compound	space group	functional	remark	top zone-centre optical mode [1/cm]
LaFeIrSn2	I-4m2	MACE-MPA-0 (machine-learned potential)	not the ground state; without LO-TO splitting	176
AuCd2InSe4	I-42m	r2SCAN	without LO-TO splitting	206